Task: estimate the SOGGA result for monoclinic TaPt2Se3Te3 [#8] (remark: doubtful: it includes the strain energy of another functional's geometry).
Answer: formation energy from the elements -0.33 eV/atom

Q: What does DFT-r2SCAN give for rhombohedral ScIn3C2S2 [#166]?
A: The formation energy from the elements is -0.18 eV/atom.

Task: estimate the DFT-r2SCAN result for hexagonal MgSc2N [#194].
Answer: formation energy from the elements -1.08 eV/atom

Q: What does SevenNet-0 (machine-learned potential) give for MgGa2Se4 [P-42m]?
A: The formation energy from the elements is -0.79 eV/atom.

Q: What does MACE-MPA-0 (machine-learned potential) give for BaPdCuGa [R3m]?
A: The formation energy from the elements is -0.45 eV/atom.

Q: What does r²SCAN+SOC give for hexagonal HfIrIn [#189]?
A: The formation energy from the elements is -0.69 eV/atom.

Q: What does MACE-MPA-0 (machine-learned potential) give for rhombohedral Cr2RhN [#160]?
A: The formation energy from the elements is -0.32 eV/atom.

Task: estimate the optB88-vdW result for orthorhombic Ge2N2O [#36] (remark: doubtful: it includes the strain energy of another functional's geometry).
Answer: formation energy from the elements -0.58 eV/atom

Task: estimate the HSE06+D3(BJ) result for a sheet of Zr3TaTe8 [R-3m] (1 layer) (remark: doubtful: it includes the strain energy of another functional's geometry).
Answer: formation energy from the elements -0.65 eV/atom

Q: What does MACE-MPA-0 (machine-learned potential) give for tetragonal FeTi2Si2 [#127]?
A: The formation energy from the elements is -0.70 eV/atom.

Q: What does DFT-PBEsol give for tetragonal BaSr3Rh4Co4Sn8 [#107]?
A: The formation energy from the elements is -0.42 eV/atom.

Task: estimate the DFT-r2SCAN result for monoclinic K4Pt2TeSe3 [#8].
Answer: formation energy from the elements -1.04 eV/atom

Task: estimate the r²SCAN+SOC result for orthorhombic BaCu2HfSe4 [#23] (remark: doubtful: it includes the strain energy of another functional's geometry).
Answer: formation energy from the elements -1.16 eV/atom

Q: What does r²SCAN+D3(BJ) give for monoclinic BiIn3Te6 [#11]?
A: The formation energy from the elements is -0.32 eV/atom.

Q: What does DFT-r2SCAN give for monoclinic PdCuAgAu5 [#15]?
A: The formation energy from the elements is -0.06 eV/atom.

Task: estimate the r²SCAN+rVV10 result for monoclinic Cr4AgZnTe5Se3 [#8] (remark: doubtful: it includes the strain energy of another functional's geometry).
Answer: formation energy from the elements -0.52 eV/atom